DFT results

compound	system	theory	remark	result
InGaZnO4 (amorphous)	O atom (neighbours Ga at 1.86 Å (which has 4 O), Ga at 2.04 Å (5 O), In at 2.15 Å (6 O)), sample 3, generated by quenching, no defect introduced, smeared by 1 eV, energy axis anchored to the peak position measured for ZnO	r2SCAN with half a core hole	not checked against measurements; a learned potential made the glass	maximum cross-section σ_max of the 1st of 4 O K-edge absorption peaks 1.12 Mb; σ_abs at O K-edge peak 2 of 4 1.01 Mb; peak absorption cross section σ_peak at the oxygen K edge (3rd peak out of 4) 0.74 Mb; absolute height of the 4th of 4 oxygen K-edge XAS peaks 0.42 Mb
amorphous phase of SiO2	reaction Si-O + HF → Si-F + H-O of one molecule with one Si-O bond, product of attack on Si with 4 O ligands, at one bond of length 1.62 Å selected for a low TS, leaving O attached to 2 Si at 128° relative to the bond	r2SCAN+rVV10	a learned potential made the glass	distance between the attacked Si and the leaving O 3.72 Å; r(Si_attacked–F_molecule) 1.59 Å; separation of the migrating hydrogen from the molecule-derived fluorine 1.69 Å; distance of the transferred hydrogen atom from the leaving oxygen atom 0.96 Å